compound	system	functional	N-N distance in the transition state (breaking bond) [Å]	magnitude of the transition state's imaginary frequency (rigid slab) [cm-1]	net Bader charge on the adsorbate in the transition state [e]	zero-point correction to the forward barrier [eV]
the reaction N2H4* → 2 NH2* on Ru(0001) precovered with 2.0 tmm per nm²	1.02 nm² cell, tmm: trimethylenemethane	rev-vdW-DF2	1.86	409	-0.12	-0.10
surface reaction N2H4(ads) → 2 NH2(ads) on Ir(211) with 1.6 preadsorbed Cp ligands per nm²	1.82 nm² of surface per periodic cell	rev-vdW-DF2	1.74	463	0.07	-0.08
(CH3)2NNH2(a) → N(CH3)2(a) + NH2(a) on Mo(110) precovered with 10.7 × 10¹⁴ CO/cm²	lateral cell area: 1.12 nm²	rev-vdW-DF2	2.05	388	-0.13	-0.14